Simulation summary

With HISS, we obtain for an O-vacancy complex with 2 N in place of 2 neighboring O, near the interface between amorphous Al2O3 and the amorphous InGaZnO4 beneath it (distance from interface 1 into the amorphous InGaZnO4: 1.5 Å) (remark: one site in one model; shallow levels aren't counted; the defect moves or rebonds away from this site) a stable charge state at the VBM of amorphous InGaZnO4 of 4 e and a thermodynamically stable charge state for EF at the a-InGaZnO4 CBM of 0.00 e.

Calculations on an O vacancy plus 2 Cl near the a-SiO2/a-InGaZnO4 heterointerface, model 2 (distance from interface 1 into the amorphous InGaZnO4: 1.2 Å) with hybrid DFT (HSE06) (remark: one site in one model; shallow levels aren't counted; includes a wider rearrangement of the stack) yield a stable charge state at the VBM of amorphous InGaZnO4 of 2 e and a thermodynamically stable charge state for EF at the a-InGaZnO4 CBM of 0.00 e.

Calculations on an O vacancy with added S near the interface of amorphous HfO2 on amorphous InGaZnO4 (0.8 Å into the amorphous InGaZnO4 from interface 1) with HISS (remark: one site in one model; shallow levels aren't counted; the passivant doesn't stay bonded at the defect; includes a wider rearrangement of the stack) yield a stable charge state at the VBM of amorphous InGaZnO4 of 4 e and a thermodynamically stable charge state for EF at the a-InGaZnO4 CBM of 0.00 e.